Calculated properties

In-Ga-O in the amorphous phase (In:Ga at. ratio 1:1), In atom (bonded to 6 O; 3.15 Å from the defect) at an O vacancy (charge +2; the missing O was bonded to 3 In; nearest metals In at 1.9 Å, In at 2.3 Å, In at 2.4 Å, In at 3.1 Å and Ga at 3.2 Å) / HSE06 on r2SCAN geometries (remark: such values missed their lab check, which had only other elements; a learned potential made the glass) / ¹¹⁵In NQCC (C_Q) -213 MHz
In-Zn-O in the amorphous phase (In:Zn at. ratio 1:2), In atom (bonded to 5 O; to 6 O without the defect; 2.37 Å from the defect) at an O vacancy (charge 0; the missing O was bonded to 2 In and 2 Zn; nearest metals In at 2.0 Å, Zn at 2.0 Å, Zn at 2.1 Å, In at 2.4 Å and Zn at 3.4 Å) / r²SCAN (remark: such values missed their lab check, which had only other elements; a learned potential made the glass; it may ionize in a larger cell) / ¹¹⁵In NQCC (C_Q) -269 MHz / asymmetry η_Q of the quadrupole coupling tensor 0.66
a-InGaZnO4 model prepared by cooling at 270 K/ps, In atom (bonded to 5 O; 2.65 Å from the defect) at interstitial H (charge +1; as a hydroxyl; nearest metals In at 2.4 Å, In at 2.6 Å, Zn at 2.8 Å, Zn at 2.8 Å and Ga at 2.8 Å) / HSE06 on r2SCAN geometries (remark: such values missed their lab check, which had only other elements; a learned potential made the glass; the sign means little, as η is near 1) / ¹¹⁵In NQCC (C_Q) -270 MHz
amorphous mixed oxide of indium, gallium and zinc in the atomic proportions 4:2:3, In atom (bonded to 5 O; 3.50 Å from the defect) at interstitial H (charge -1; as a hydroxyl; nearest metals Zn at 2.3 Å, Ga at 2.5 Å, Zn at 2.6 Å, In at 2.8 Å and Zn at 2.9 Å) / LAK on r2SCAN geometries (remark: such values missed their lab check, which had only other elements; a learned potential made the glass; it may ionize in a larger cell; metals trap two of the electrons, and in HSE06 such forms are almost never as stable as charge +1; includes a lasting rearrangement of the glass) / ¹¹⁵In NQCC (C_Q) -193 MHz
amorphous In-Ga-Zn oxide (In:Ga:Zn = 3:1:1), In atom (bonded to 5 O; 2.90 Å from the defect) at interstitial H (charge +1; as a hydroxyl; nearest metals In at 2.6 Å, In at 2.7 Å, Zn at 2.9 Å, In at 2.9 Å and In at 3.1 Å) / HSE06 on r2SCAN geometries (remark: such values missed their lab check, which had only other elements; a learned potential made the glass; the sign means little, as η is near 1) / ¹¹⁵In NQCC (C_Q) -76 MHz
In-Zn-O in the amorphous phase (In:Zn at. ratio 1:1), In atom (neighbours O at 2.11, 2.15, 2.25 and 2.31 Å; H at 1.80 Å; nearest metal Zn at 3.06 Å; 1.8 Å from the defect) at an O vacancy holding one H (charge -1; as H on metal; the missing O was bonded to 2 In and 1 Zn; nearest metals In at 1.9 Å, Zn at 2.1 Å, In at 2.2 Å, In at 3.2 Å and Zn at 3.6 Å) / HSE06 on r2SCAN geometries (remark: such values missed their lab check, which had only other elements; a learned potential made the glass; the structure isn't a minimum in HSE06; it may ionize in a larger cell; metals trap two of the electrons, and in HSE06 such forms are almost never as stable as charge +1) / ¹¹⁵In NQCC (C_Q) 258 MHz / asymmetry η_Q of the quadrupole coupling tensor 0.81
amorphous In-Ga-Zn oxide (In:Ga:Zn = 5:1:3), In atom (bonded to 5 O at 2.10 to 2.21 Å), defect-free, quenched sample 2 / r²SCAN (remark: such values missed their lab check, which had only other elements; a learned potential made the glass) / ¹¹⁵In NQCC (C_Q) -177 MHz / asymmetry η_Q of the quadrupole coupling tensor 0.65
amorphous In-Ga-Zn oxide (In:Ga:Zn = 2:1:1), In atom (bonded to 6 O; 3.95 Å from the defect) at an O vacancy holding one H (charge +1; as H on metal; the missing O was bonded to 2 Ga and 1 Zn; nearest metals Ga at 1.8 Å, Zn at 1.9 Å, Ga at 2.6 Å, Ga at 2.7 Å and Ga at 3.7 Å) / r²SCAN (remark: such values missed their lab check, which had only other elements; a learned potential made the glass) / ¹¹⁵In NQCC (C_Q) -134 MHz / asymmetry η_Q of the quadrupole coupling tensor 0.56
amorphous mixed oxide of indium, gallium and zinc in the atomic proportions 2:1:2, In atom (bonded to 5 O; 3.67 Å from the defect) at an O vacancy (charge +2; the missing O was bonded to 1 Ga and 3 Zn; nearest metals Ga at 1.8 Å, Zn at 2.0 Å, Zn at 2.2 Å, Zn at 2.7 Å and In at 3.6 Å) / r²SCAN (remark: such values missed their lab check, which had only other elements; a learned potential made the glass) / ¹¹⁵In NQCC (C_Q) 215 MHz / asymmetry η_Q of the quadrupole coupling tensor 0.84
In-Ga-O in the amorphous phase (In:Ga at. ratio 2:1), In atom (bonded to 5 O at 2.08 to 2.33 Å), sample 1, generated by quenching, no defect introduced / r2SCAN with semicore states (remark: such values missed their lab check, which had only other elements; a learned potential made the glass) / ¹¹⁵In NQCC (C_Q) -232 MHz
amorphous mixed oxide of indium, gallium and zinc in the atomic proportions 3:1:2, In atom (neighbours O at 2.13, 2.18, 2.19 and 2.41 Å; H at 1.77 Å; nearest metal Zn at 3.23 Å; 1.77 Å from the defect) at an O vacancy holding one H (charge -1; as H on metal; the missing O was bonded to 2 In and 1 Ga; nearest metals In at 2.0 Å, In at 2.3 Å, Ga at 2.4 Å, Ga at 3.0 Å and Zn at 3.5 Å) / HSE06 on r2SCAN geometries (remark: such values missed their lab check, which had only other elements; a learned potential made the glass; metals trap two of the electrons, and in HSE06 such forms are almost never as stable as charge +1; the sign means little, as η is near 1) / ¹¹⁵In NQCC (C_Q) 215 MHz / asymmetry η_Q of the quadrupole coupling tensor 0.95
amorphous In-Ga oxide (In:Ga = 3:1), In atom (bonded to 5 O; 3.16 Å from the defect) at an O vacancy holding two H (charge +2; as one H on metal and a hydroxyl; the missing O was bonded to 3 In; nearest metals In at 1.8 Å, In at 2.2 Å, In at 2.3 Å, In at 3.7 Å and In at 3.7 Å) / r²SCAN (remark: such values missed their lab check, which had only other elements; a learned potential made the glass) / ¹¹⁵In NQCC (C_Q) -418 MHz / asymmetry η_Q of the quadrupole coupling tensor 0.57
In2O3 in the amorphous phase, In atom (bonded to 6 O at 2.08 to 2.54 Å), sample 1, generated by quenching, no defect introduced / HSE06 on r2SCAN geometries (remark: such values missed their lab check, which had only other elements; a learned potential made the glass; the sign means little, as η is near 1) / ¹¹⁵In NQCC (C_Q) 143 MHz
amorphous In-Ga-Zn oxide (In:Ga:Zn = 10:1:1), In atom (bonded to 7 O at 2.09 to 2.58 Å), defect-free, quenched sample 3 / r²SCAN (remark: such values missed their lab check, which had only other elements; a learned potential made the glass) / ¹¹⁵In NQCC (C_Q) -207 MHz / asymmetry η_Q of the quadrupole coupling tensor 0.49
In-Zn-O in the amorphous phase (In:Zn at. ratio 2:1), In atom (with a share of the trapped electrons; neighbours O at 2.04, 2.18 and 2.31 Å; nearest metal In at 2.71 Å; 3.06 Å from the defect) at interstitial H (charge -1; as a hydroxyl; nearest metals Zn at 2.2 Å, In at 2.6 Å, Zn at 2.9 Å, In at 3.1 Å and In at 3.1 Å) / HSE06 on r2SCAN geometries (remark: such values missed their lab check, which had only other elements; a learned potential made the glass; the structure isn't a minimum in HSE06; it may ionize in a larger cell; metals trap two of the electrons, and in HSE06 such forms are almost never as stable as charge +1; includes a lasting rearrangement of the glass) / ¹¹⁵In NQCC (C_Q) -460 MHz / asymmetry η_Q of the quadrupole coupling tensor 0.64
In-Zn-O in the amorphous phase (In:Zn at. ratio 5:1), In atom (bonded to 6 O at 2.04 to 2.49 Å), sample 1, generated by quenching, no defect introduced / r²SCAN (remark: such values missed their lab check, which had only other elements; a learned potential made the glass) / ¹¹⁵In NQCC (C_Q) 240 MHz / asymmetry η_Q of the quadrupole coupling tensor 0.43
amorphous mixed oxide of indium, gallium and zinc in the atomic proportions 2:2:1, In atom (bonded to 6 O at 2.08 to 2.61 Å), sample 8, generated by quenching, no defect introduced / LAK on r2SCAN geometries (remark: such values missed their lab check, which had only other elements; a learned potential made the glass) / ¹¹⁵In NQCC (C_Q) -203 MHz
In-Ga-O in the amorphous phase (In:Ga at. ratio 1:5), In atom (bonded to 6 O; 3.87 Å from the defect) at interstitial H (charge -1; as H on metal; nearest metals Ga at 1.6 Å, In at 2.5 Å, Ga at 3.0 Å, Ga at 3.2 Å and Ga at 3.5 Å) / HSE06 on r2SCAN geometries (remark: such values missed their lab check, which had only other elements; a learned potential made the glass; usually not the lowest form at this charge) / ¹¹⁵In NQCC (C_Q) 164 MHz
amorphous mixed oxide of indium, gallium and zinc in the atomic proportions 1:3:6, In atom (bonded to 6 O at 2.08 to 2.31 Å), sample 2, generated by quenching, no defect introduced / LAK on r2SCAN geometries (remark: such values missed their lab check, which had only other elements; a learned potential made the glass) / ¹¹⁵In NQCC (C_Q) 168 MHz
In-Zn-O in the amorphous phase (In:Zn at. ratio 1:3), In atom (bonded to 4 O and 1 H; to 5 O without the defect; 2.09 Å from the defect) at interstitial H (charge -1; as H on metal; nearest metals In at 2.0 Å, In at 2.1 Å, Zn at 2.4 Å, Zn at 2.6 Å and Zn at 2.7 Å) / HSE06 on r2SCAN geometries (remark: such values missed their lab check, which had only other elements; a learned potential made the glass; usually not the lowest form at this charge; the sign means little, as η is near 1) / ¹¹⁵In NQCC (C_Q) -257 MHz
amorphous mixed oxide of indium, gallium and zinc in the atomic proportions 1:1:4, In atom (bonded to 6 O at 2.10 to 2.30 Å), sample 2, generated by quenching, no defect introduced / LAK on r2SCAN geometries (remark: such values missed their lab check, which had only other elements; a learned potential made the glass) / ¹¹⁵In NQCC (C_Q) -163 MHz
amorphous In-Ga-Zn oxide (In:Ga:Zn = 1:3:2), In atom (bonded to 4 O; 3.16 Å from the defect) at interstitial H (charge -1; as H on metal; nearest metals Zn at 1.7 Å, Zn at 2.1 Å, Ga at 2.5 Å, In at 3.2 Å and Zn at 3.4 Å) / HSE06 on r2SCAN geometries (remark: such values missed their lab check, which had only other elements; a learned potential made the glass; usually not the lowest form at this charge) / ¹¹⁵In NQCC (C_Q) -322 MHz
amorphous In-Ga oxide (In:Ga = 1:2), In atom (bonded to 5 O; 2.69 Å from the defect) at an O vacancy (charge +2; the missing O was bonded to 2 In and 1 Ga; nearest metals Ga at 2.1 Å, In at 2.4 Å, In at 2.7 Å, Ga at 3.0 Å and Ga at 3.4 Å) / LAK on r2SCAN geometries (remark: such values missed their lab check, which had only other elements; a learned potential made the glass; the sign means little, as η is near 1) / ¹¹⁵In NQCC (C_Q) 369 MHz
amorphous In-Zn oxide (In:Zn = 1:5), In atom (bonded to 5 O at 2.04 to 2.20 Å), defect-free, quenched sample 2 / r2SCAN with semicore states (remark: such values missed their lab check, which had only other elements; a learned potential made the glass) / ¹¹⁵In NQCC (C_Q) -111 MHz